Q: What does ωB97M-V//PBE0-D3(BJ) give for gaseous ReCl4 (remark: a ground state's spin is unsure)?
A: The energy of the doublet relative to the quartet is 18.1 kJ/mol.